First-principles data

When VSSe (space group P-6m2) (+2% biaxial strain in the (0001) plane) is calculated with LDA (VWN), the net magnetic moment is 0.15 μB/atom.
When Al1 Ga1 S3 (space group R-3, rhombohedral) is calculated with GGA-PBEsol, the bulk modulus is 98 GPa.
When ordered W0.6Mo0.4Si2 (space group Fmmm, orthorhombic) is calculated with r²SCAN, the density of states within about 0.4 eV of the Fermi level is 0.096 states/eV per atom.
When ordered Sn0.5Ge0.5 (space group Fmmm, orthorhombic) is calculated with GGA-PBEsol, the density of states within about 0.2 eV of the Fermi level is 0.370 states/eV per atom and the mean Fermi velocity is 9.366 10⁵ m/s.
We ran PBE+D3 on Au4C3 (space group R-3m) and found that its density of states within about 0.2 eV of the Fermi level is 0.429 states/eV per atom.
When Ag1 Bi1 Cl4 (space group C2/m, monoclinic) is calculated with SevenNet-l3i5+D3(BJ) (machine-learned potential) (remark: without LO-TO splitting), the highest zone-center phonon frequency is 240 cm-1.
We ran GGA-PBEsol on ordered Mg0.25Zn0.75O (space group P3m1, trigonal) (at 3 GPa) and found that its change in volume is -2.037 %.
We ran GGA-PBE on Al2 As1 B2 Sb3 (space group R3m, rhombohedral) and found that its formation energy is 0.31 eV/atom.
We ran GGA-PBEsol on MoAl (space group Cmme) and found that its volume is 15.4 Å³/atom.
When Hf1 Se6 Zr2 (space group Immm, orthorhombic) is calculated with GGA-PBE (remark: doubtful), the density of states within about 0.2 eV of the Fermi level is 0.355 states/eV per atom.
We ran GGA-PBE on Mg3Zn5SSe7 (space group Pm) (-1.5% biaxial strain in the (010) plane) and found that its lattice constant a is 8.081 Å, its lattice constant b is 4.147 Å, its lattice constant c is 12.11 Å, its density is 4.274 g/cm³, its mean distance to the nearest neighbour is 2.455 Å and its shortest distance from Se to its first shell of neighbours is 2.452 Å.
We ran GGA-PBEsol on HfZr5N6 (space group C2/m) (+0.5% uniaxial strain along [010]) and found that its volume is 11.8 Å³/atom.
When Fe3SSe2 (space group P4/nmm) (+1.6% biaxial strain in the (001) plane) is calculated with rev-vdW-DF2, the calculated band gap is 0.00 eV.
We ran GGA-PBE on Mg1 S3 Se3 Zn5 (space group P3m1, trigonal) and found that its calculated band gap is 1.43 eV.
When Ga1 Li5 N2 Te1 (space group P4/mmm, tetragonal) is calculated with DFT-LDA, the formation energy is -0.62 eV/atom.
We ran mBJ on wurtzite aluminum antimonide and found that its calculated band gap is 1.49 eV. Measurements on AlSb (phase not stated) find a band gap of 1.6 eV (indirect, approximate absorption edge, optical absorption).